[r²SCAN+rVV10] a free-standing (011) film of 3 cation layers cut from monoclinic (P21/c) HfO2, bare (remark: not checked against measurements): polar displacement of the cations relative to the anions in the film's middle (in-plane magnitude) = 0.076 Å, polar displacement of the cations relative to the anions in the film's middle (out-of-plane magnitude) = 0.003 Å
[B2GP-PLYP-D3(BJ)//ωB97X-D3(BJ)] the gas-phase dissociative ionization e⁻ + GaMe2(Me-amd) → GaMe(Me-amd) + CH3⁺ + 2 e⁻, Me-amd: N,N'-dimethylacetamidinato (remark: not checked against measurements): thermochemical threshold energy at 0 K = 13.05 eV
[LDA] tetragonal (P42/nmc) Hf0.5Zr0.5O2 with Ce on 6.25% of the cation sites, clamped to the polar phase's (111) plane at +2% biaxial strain, in its own lowest orientation, one quasi-random Hf15Zr15Ce2O64 cell (remark: the same calculation in r2SCAN+rVV10 missed its lab check; the tetragonal cell is distorted, and is tetragonal only on average): mean static permittivity (at fixed strain) = 30.2, static permittivity normal to the film (at fixed strain, with its fourfold axis at about 55° to the film's normal) = 26.2, lowest principal static permittivity (at fixed strain) = 20.8, middle principal static permittivity (at fixed strain) = 30.2, highest principal static permittivity (at fixed strain) = 39.6
[r²SCAN+rVV10] hydroxylated α-Al₂O₃(0001) (15.3 bridging OH/nm²), band of the O-H stretch of weakly hydrogen-bonded OH bonded to two Al (one mode per cell) at the reacting site before the step O-HfCl3* + H2O → O-HfCl2(OH)* + HCl (earlier: HfCl4 binds at O-H and loses Cl as HCl), A_cell = 1.4 nm² (remark: not checked against measurements): infrared intensity (per cell, field normal to the surface) = 63 km/mol
[RPBE] Heusler Au₂ScAl (remark: not checked against measurements; the phonons aren't converged; the lattice has imaginary phonons at 295 K in one or more functionals): product ρλ of resistivity and mean free path (constant mean free path) = 10.6 ×10⁻¹⁶ Ω m²
[HSE] V_O defect in the interface region of a-HfO₂ on a-InGa₃Zn₂O₈, d = 0.9 Å from interface 2 into a-HfO₂, first shell 2 Hf / 1 Zn (remark: one site in one model; not converged with the cell's size; a lower structure may be missing; this method missed its lab check): effective correlation energy U (charge +1) = -0.83 eV
[ωB97M-V//ωB97X-D3(BJ)] SiH₂N(CH₃)₂···OH product complex formed by gas-phase abstraction from SiH₃N(CH₃)₂ by atomic oxygen, in the S = 1 spin state (remark: not checked against measurements): enthalpy at 298 K relative to the separated reactants = -71.5 kJ/mol
[r²SCAN on r²SCAN+rVV10 geometries] bare Al(111) surface, adsorbed atomic O, adsorbed at a surface density of 0.91 × 10¹⁴ per cm²: work function with the adsorbate = 4.06 eV
[HSE06//r²SCAN+rVV10] monolayer MoS₂ with Cl_S substitutions at a density of 8.6 nm⁻², A = 1.40 nm² per surface cell (remark: a rebuilt layer, which a real surface needn't reach): shift of the vacuum level from the unmodified surface (against the potential deep in the slab) = -0.92 eV
[HSE06 at r²SCAN's lattice] low quartz (SiO₂), sodium at an interstitial site complexed with boron replacing silicon (Naᵢ–B(Si)), charge +1, C1 symmetry, local vibrational mode: the 3rd highest of 4, in a phonon gap (remark: its lab check passed, but had no case like this): harmonic wavenumber = 926 cm-1
[r²SCAN + transition-state theory with r²SCAN vibrations] orthorhombic HfSi₂ (#63), Hf-rich by 0.2 at.% (remark: this method missed its lab check on diffusion in compounds; a lower path may exist): Arrhenius activation energy at 300 °C of the net-transport (not tracer) diffusivity of Si (along a) = 1.55 eV, log10 of the net-transport (not tracer) diffusivity of Si in cm²/s at 100 °C (along a) = -24.3, log10 of the net-transport (not tracer) diffusivity of Si in cm²/s at 300 °C (along a) = -17.0, log10 of the net-transport (not tracer) diffusivity of Si in cm²/s at 400 °C (along a) = -14.9, prefactor of the net-transport (not tracer) diffusivity of Si (along a) = 0.0005 cm²/s, activation volume of the net-transport (not tracer) diffusivity of Si (along a) = 0.12 atomic volumes
[r²SCAN] wurtzite-type ZnO with cadmium substituted on 25% of the cation sites, (0001)-oriented film at -1% biaxial strain, single Zn₃₆Cd₁₂O₄₈ special quasirandom structure, monodomain (remark: not checked against measurements): piezoelectric constant e33 = 1.25 C/m², piezoelectric constant e31 = -0.72 C/m², piezoelectric constant e15 = -0.56 C/m², piezoelectric constant e31,f of a clamped film = -1.41 C/m²
[vdW-DF2] EtCOOH adsorbed on Co(0001), with a full layer of H in fcc hollows, molecular adsorption, coverage 1.19 nm⁻² (remark: not checked against measurements): adsorption energy (negative if bound) = -0.37 eV
[ωB97M-V//r²SCAN+rVV10] AlMe2Cl adsorbed on AlN(10-10), with one NH2 on each top Al and one H on each top N, molecular adsorption, coverage 1.08 nm⁻² (remark: not checked against measurements): adsorption energy (against half a free [AlMe2Cl]2 molecule) = -1.14 eV
[LAK + Landauer transport] the Σ9 (221)[1-10] symmetric tilt grain boundary in bcc W (remark: the same calculation in r2SCAN missed its lab check): specific resistance = 2.17 fΩ m², mean electron reflection probability = 61.2 %, Landauer conductance per area = 0.2814 ×10¹⁵ S/m²
[r²SCAN] Nb at the Σ3 (112)[11̄0] symmetric tilt grain boundary of bcc Mo, replacing molybdenum 1.4 Å from the grain-boundary plane, one solute atom for every 0.73 nm² (remark: this method missed its lab check): segregation energy from a substitutional site in bulk Mo (negative if bound) = 0.11 eV
[ωB97X-D3(BJ)] gaseous W(NH3)⁻, sextet, in loosely held pieces, anion of: amminetungsten: W-N distance = 3.668 Å
[B2GP-PLYP-D3(BJ)//ωB97X-D3(BJ)] loss of F⁻ from NbF₅(OH₂) on gas-phase electron attachment to leave neutral NbF₄(OH₂) (remark: not checked against measurements): thermochemical threshold energy at 0 K = 2.04 eV
[a collision-limit estimate on ωB97M(2)//PBE0-D3(BJ)] gas-phase reaction HfF2Cl2 → HfFCl2 + F (remark: not checked against measurements): log10 of an upper bound on the high-pressure rate constant in s⁻¹ (200 °C) = -55.2, log10 of an upper bound on the high-pressure rate constant in s⁻¹ (300 °C) = -42.6, log10 of an upper bound on the high-pressure rate constant in s⁻¹ (400 °C) = -33.8
[ωB97M-V//r²SCAN+rVV10] a-Si₃N₄ with 4.3 NH₂/nm² and 4.3 NH/nm², W(CO)6 adsorbed, slab cell with a surface area of 1.16 nm² (remark: not checked against measurements; one patch of a glass that a learned potential made; the slab has a lower form): molecular adsorption energy (negative if bound) = -0.63 eV
[transition-state theory on rev-vdW-DF2//r²SCAN+rVV10] pristine Ru(0001), reaction Hf(NMe2)4 → C8H23HfN4* + H* (by C-H scission; Hf(NMe2)4 = tetrakis(dimethylamido)hafnium) at a full inhibitor layer of hexafluoroacetylacetone (enol) (bound by Hhfac → C5HO2F6* + ½ H2; 2.5 per nm²), supercell area 1.57 nm², p_gas = 10 Pa (remark: not checked against measurements; a product has no bond to the surface, and might desorb; assumes that the H is carried off; the inhibitors move aside, over an unknown barrier; with estimated vibrations): log10 of the net rate per site in s⁻¹, ignoring competing reactions (150 °C) = -7.3, log10 of the net rate per site in s⁻¹, ignoring competing reactions (250 °C) = -7.2, log10 of the net rate per site in s⁻¹, ignoring competing reactions (350 °C) = -7.1
[RPBE] single Rh adatom at a densely packed step edge of Ta(110) (remark: the same calculation in r2SCAN+rVV10 missed its lab check on barriers): hopping barrier on the upper terrace = 0.592 eV, hopping barrier along the step's foot = 0.519 eV, barrier for descending the step by a hop, from its upper edge = 1.418 eV, Ehrlich-Schwoebel barrier by a hop (descent saddle less terrace saddle) = 0.860 eV, barrier for descending the step by exchange, from its upper edge = 1.014 eV, Ehrlich-Schwoebel barrier by exchange (descent saddle less terrace saddle) = 0.456 eV
[r²SCAN] additional aluminum atom in an amorphous SiBCN matrix containing 8% hydrogen, charge state +1, averaged over cells (remark: the glass is a bond-switching model; the guest binds to a flaw of the glass in some cells): Bader charge of Al (at the start of migration) = 2.51 e, net spin moment (at the start of migration) = 0 μB, distance from Al to its nearest atom (at the start of migration) = 1.82 Å, strain energy of the glass (at the start of migration) = 4.19 eV
[harmonic transition-state theory on rev-vdW-DF2] reaction CH₃C(O)CC(CH₃)O* → CH₃CCC(CH₃)O* + O* on Ru/Si-terminated CsCl-type RuSi(110) (remark: this method missed its lab check on barriers): log10 of the forward rate constant in s⁻¹ (200 °C) = 2.1, log10 of the forward rate constant in s⁻¹ (300 °C) = 3.8, log10 of the forward rate constant in s⁻¹ (400 °C) = 5.1, log10 of the backward rate constant in s⁻¹ (300 °C, per site at unit coverages) = 3.3